When Co4BeSi8 in Pm-3m is calculated with DFT-r2SCAN, the shear modulus is 75 GPa and the modulus of elasticity is 200 GPa.